First-principles data

Crystal  System  Method  Remark  Core-level Cu 2p3/2 binding energy (from the Fermi level, calibrated to one measured line) [eV]  Core-level Cu 2p3/2 binding-energy shift (relative to the substrate's own line) [eV]
uncovered (111) face of copper  surface Cu atom (bonded to 9 Cu, and to F of the adsorbate; level with the adsorbate-free surface's top heavy atom; one of 5 alike) beside reacted GeF4 (split into F3Ge (on Cu) and F (on Cu)), surface concentration Γ = 1.14 nm⁻²  RPBE ΔSCF on r2SCAN+rVV10 geometries  its lab check passed, but had no case like this; other products may be lower  932.35  -0.46